La6Ni6P17 [I-43m], (100) facet, spin-restricted by DFT-r2SCAN => surface energy 1.16 J/m²
NiRuAl2 [P4/mmm] by phonons alone in PBEsol, at 300 K => mean free path of electrons at 300 K 41.6 nm
NaPaO3 [R-3c] by r2SCAN+rVV10 => density 6.85 g/cm³, energy above competing phases 34 meV/atom, cohesive energy 6.63 eV/atom
CaFeC [P42/nnm] by DFT-r2SCAN => formation energy 0.17 eV per atom
wurtzite-derived Mg2SbN3 [Cmc21], (110) surface by r2SCAN+rVV10 => surface energy 1.93 J/m²
Zr4Al2C5 [P-3m1] by linear response in r2SCAN => electron-phonon coupling λ in r2SCAN 1.00
Si2AsP [R3m], temperature: 300 by r2SCAN+rVV10 => lattice thermal conductivity in r2SCAN with dispersion forces at 300 K in the best direction 93.2 W/(m K), mean lattice thermal conductivity with one isotope of each element at 300 K by the Boltzmann equation in r2SCAN 64.35 W/(m K), share of the heat-carrying phonons' scattering that is by four-phonon collisions at 300 K by the Boltzmann equation in r2SCAN 8.5 %, free path beyond which half of the heat is carried at 300 K by the Boltzmann equation in r2SCAN 242.5 nm, lattice thermal conductivity along a at 300 K by the Boltzmann equation in r2SCAN 93.21 W/(m K), lattice thermal conductivity along b at 300 K by the Boltzmann equation in r2SCAN 93.21 W/(m K)
BiScGaO4 [R-3m] by DFT-r2SCAN => shear modulus 53 GPa, Young's modulus 143 GPa
NaCaLa2Rh4O12 [Pm], j: 0.2, double counting: following, bands: r2scan, kelvin: 600 by r2SCAN+DMFT at 600 K with J = 0.2 eV, paramagnetic, with an assumed rate for phonons => paramagnet's resistivity at 600 K by DMFT 371 μΩ cm, paramagnet's Seebeck coefficient at 600 K by DMFT 69 μV/K
Zn2PdO3 [P42/mmc] by DFT-HSE06 => theoretical least direct gap 2.43 eV
Cu4AlSi [P21/m] by DFT-r2SCAN => bulk modulus 152 GPa
Cs4ZnGa2SnTe8 [Cc] by DFT-HSE06 => theoretical band gap 1.45 eV
MgGe2B12 [Imma] by r2SCAN+rVV10 => density 3.47 g/cm³, energy above competing phases 83 meV/atom, cohesive energy 5.72 eV/atom
TiWO5 [I4] by r2SCAN+U => shear modulus 61 GPa, Young's modulus 163 GPa
Nb6IrSi [P-4m2], (101) facet by DFT-r2SCAN => surface energy 2.47 J/m²
hexagonal GeSb2Te4, temperature: 600, bands: hse06, carriers: holes, doping: 19 by AMSET without the carriers' screening of phonons (r2SCAN's bands fitted to HSE06's, with spin-orbit coupling) => share of polar phonons in the pure crystal's scattering of holes at 600 K 88 %, rate at which polar phonons scatter holes in the pure crystal at 600 K 60.3 per ps, Seebeck coefficient with 10¹⁹ holes per cm³ at 600 K by AMSET 258 μV/K